Co(CH3COCHCOCH3)2 on the Al/Co-terminated (110) facet of CoAl, acac: acetylacetonate | rev-vdW-DF2 (remark: the program warned about an electronic state) | cobalt–carbon bond length in the adsorbate 2.00 Å